Simulation summary

the gas-phase dissociative electron attachment e⁻ + ZrCl3(OtBu) → ZrCl3⁻ + OtBu was studied in r2SCAN-D4//ωB97X-D3(BJ) (remark: not checked against measurements; a ground state's spin is unsure), where its 0 K thermochemical threshold energy equals 3.73 eV.

Within ωB97M-V/SMD//B3LYP-D4, the first intermediate in the aqueous oxidation of the Ge-Si bond of Ge(SiH3)(OH)2-SiH3 (a cluster model of SiGe) by HO2⁻ (3 further explicit waters, etchant at 1 mol/L, multistep oxidation; at this point: adduct) is found to have a bond order (Wiberg) of the Ge–Si linkage to the departing fragment of 0.93, an IAO partial charge of the central Ge of 0.85 e and an IAO charge on the leaving Si of 0.41 e.